Computed values

Within PBEsol+D3(BJ), Cd2SnSiBi4 (I-42m) is found to have a density of states within about 0.2 eV of the Fermi level of 0.291 states/eV per atom. Within TPSS, L11 PtCu (R-3m) (at 6 GPa) is found to have a density of states within about 0.2 eV of the Fermi level of 0.408 states/eV per atom and a mean Fermi velocity of 7.688 10⁵ m/s. Within HSEsol, the silver oxide Ag<sub>3</sub>O (P-31m) is found to have a density of states within about 0.2 eV of the Fermi level of 0.039 states/eV per atom. Pd2InGa (Fm-3m) was studied in DFT-r2SCAN, where its density of states within about 0.2 eV of the Fermi level equals 0.364 states/eV per atom, its mean Fermi velocity equals 9.299 10⁵ m/s, its Drude plasma energy (mean over directions) equals 7.548 eV and its resistivity times mean free path, ρλ (mean over directions) equals 8.569 10⁻¹⁶ Ω m². Within DFT-HSE06, the yttrium ruthenium zinc silicide YRuZnSi<sub>2</sub> (I-4m2) is found to have a density of states within about 0.2 eV of the Fermi level of 0.536 states/eV per atom. the iridium indium germanide Ir<sub>2</sub>InGe (P4/mmm) was studied in WC, where its density of states within about 0.2 eV of the Fermi level equals 0.268 states/eV per atom and its mean Fermi velocity equals 7.551 10⁵ m/s. Zr2Ir3Cd2 (R-3m) (-1.2% uniaxial strain along [1-100]) was studied in rMS-RPBEl, where its density of states within about 0.2 eV of the Fermi level equals 0.505 states/eV per atom. intermetallic Cd<sub>5</sub>Ag (P-6m2) (on the lattice of Au5Ag) was studied in r2SCAN+rVV10 (remark: doubtful), where its density of states within about 0.2 eV of the Fermi level equals 0.230 states/eV per atom. YScZn2Ga2 (P-3m1) was studied in DFT (LDA), where its density of states within about 0.2 eV of the Fermi level equals 0.535 states/eV per atom. Sc<sub>2</sub>SbAs (R-3m) was studied in DFT-r2SCAN, where its density of states within about 0.2 eV of the Fermi level equals 0.151 states/eV per atom, its mean Fermi velocity equals 6.642 10⁵ m/s, its shear modulus (Hill average) equals 48.53 GPa, its Young's modulus (Hill average) equals 121.1 GPa, its elastic constant C11 equals 137.8 GPa and its elastic constant C12 equals 43.09 GPa. Within WC, intermetallic TaRhPt<sub>2</sub> (P4/mmm) is found to have a density of states within about 0.2 eV of the Fermi level of 0.275 states/eV per atom and a mean Fermi velocity of 3.493 10⁵ m/s. Within rSCAN, the rhodium zinc germanide Rh<sub>2</sub>ZnGe (Fm-3m) is found to have a density of states within about 0.2 eV of the Fermi level of 0.469 states/eV per atom and a mean Fermi velocity of 4.230 10⁵ m/s. ZnY3N (Pm-3m) (on the lattice of MgY3N) was studied in DFT-r2SCAN, where its density of states within about 0.2 eV of the Fermi level equals 0.830 states/eV per atom. intermetallic Fe<sub>5</sub>Li (P4/mmm) was studied in HSEsol, where its density of states within about 0.2 eV of the Fermi level equals 0.501 states/eV per atom, its spin polarisation near the Fermi level equals -55.29 % and its largest spin moment on one atom equals 3.155 μB. the mercury gallium sulfide HgGaS<sub>2</sub> (I4/mcm) was studied in LAK, where its density of states within about 0.2 eV of the Fermi level equals 0.279 states/eV per atom. the yttrium ruthenium phosphide YRu<sub>2</sub>P<sub>2</sub> (I4/mmm) (+2.25% shear strain between [100] and [001]) was studied in DFT-r2SCAN, where its density of states within about 0.2 eV of the Fermi level equals 0.356 states/eV per atom, its energy relative to the unstrained cell equals 2.296 meV/atom and its shear stress equals 2.102 GPa. Within DFT-r2SCAN, quaternary Heusler MnCoNiSn (F-43m) (+1% biaxial strain in the (001) plane, other dimensions held) is found to have a density of states within about 0.2 eV of the Fermi level of 0.221 states/eV per atom, a mean Fermi velocity of 7.853 10⁵ m/s, a spin polarisation near the Fermi level of 41.31 %, a largest spin moment on one atom of 3.902 μB, an energy relative to the unstrained cell of 2.726 meV/atom and a mean in-plane stress, positive in tension of 3.206 GPa. intermetallic Pt<sub>2</sub>CdCu (P4mm) (on the lattice of Pt2AuCu) was studied in DFT-PBEsol, where its density of states within about 0.2 eV of the Fermi level equals 0.485 states/eV per atom, its mean Fermi velocity equals 6.764 10⁵ m/s, its Drude plasma energy (mean over directions) equals 6.654 eV, its Drude plasma energy (in the basal plane) equals 7.075 eV, its Drude plasma energy (along c) equals 5.721 eV and its resistivity times mean free path, ρλ (mean over directions) equals 8.399 10⁻¹⁶ Ω m². intermetallic Mg<sub>2</sub>YPd<sub>2</sub> (I4/mmm) was studied in DFT-r2SCAN, where its density of states within about 0.2 eV of the Fermi level equals 0.481 states/eV per atom. Within DFT-r2SCAN, the nickel manganese germanide Ni<sub>4</sub>MnGe<sub>3</sub> (Im-3m) (remark: not the ground state) is found to have a density of states within about 0.2 eV of the Fermi level of 0.394 states/eV per atom, a spin polarisation near the Fermi level of 0.98 % and a largest spin moment on one atom of 3.871 μB. Within DFT (LDA), HfTeSe (C2/m) (at 6 GPa) is found to have a density of states within about 0.2 eV of the Fermi level of 0.202 states/eV per atom. intermetallic SrCaCd<sub>2</sub>Sn<sub>2</sub> (P3m1) was studied in BEEF-vdW, where its density of states within about 0.2 eV of the Fermi level equals 0.131 states/eV per atom. Within DFT (LDA), TiZn5 (Cmmm) (on the lattice of HfZn5) is found to have a density of states within about 0.2 eV of the Fermi level of 0.486 states/eV per atom. Within r2SCAN+D3(BJ)-ATM, In<sub>4</sub>BP<sub>5</sub> (R3m) (on the lattice of Ga4BP5) is found to have a density of states within about 0.2 eV of the Fermi level of 0.023 states/eV per atom. Within DFT-PBEsol, Ti3W5 (Cmmm) is found to have a density of states within about 0.2 eV of the Fermi level of 1.206 states/eV per atom, a shear modulus (Hill average) of 67.66 GPa, a Young's modulus (Hill average) of 185.0 GPa, a Poisson's ratio (Hill average) of 0.367, a longitudinal speed of sound in a polycrystal of 4.764 km/s and a transverse speed of sound in a polycrystal of 2.180 km/s. Within HSE12s+SOC, W3NbC2Si2 (P3m1) is found to have a density of states within about 0.2 eV of the Fermi level of 0.382 states/eV per atom. HfZrS<sub>2</sub>Te<sub>2</sub> (P-3m1) (+1.5% biaxial strain in the (0001) plane) was studied in r2SCAN-L, where its density of states within about 0.2 eV of the Fermi level equals 0.300 states/eV per atom. intermetallic Y<sub>2</sub>Ga<sub>3</sub>Al<sub>3</sub> (Pmmm) was studied in DFT-r2SCAN, where its density of states within about 0.2 eV of the Fermi level equals 0.364 states/eV per atom. the palladium nickel germanide PdNi<sub>3</sub>Ge<sub>2</sub> (P4mm) was studied in DFT-r2SCAN, where its density of states within about 0.2 eV of the Fermi level equals 0.192 states/eV per atom, its Drude plasma energy (mean over directions) equals 3.213 eV, its Drude plasma energy (in the basal plane) equals 3.309 eV, its Drude plasma energy (along c) equals 3.010 eV, its resistivity times mean free path, ρλ (mean over directions) equals 26.97 10⁻¹⁶ Ω m² and its resistivity times mean free path, ρλ (in the basal plane) equals 24.60 10⁻¹⁶ Ω m². the yttrium indium gallium selenide Y<sub>4</sub>In<sub>3</sub>GaSe<sub>2</sub> (Pm) was studied in r2SCAN+SOC, where its density of states within about 0.2 eV of the Fermi level equals 0.214 states/eV per atom. Within DFT-HSE06, the platinum nickel germanide PtNi<sub>3</sub>Ge<sub>2</sub> (P4mm) is found to have a density of states within about 0.2 eV of the Fermi level of 0.155 states/eV per atom. Within HISS, intermetallic Au<sub>2</sub>AgZn (P4/mmm) (at 16 GPa) is found to have a density of states within about 0.2 eV of the Fermi level of 0.228 states/eV per atom and a mean Fermi velocity of 12.02 10⁵ m/s.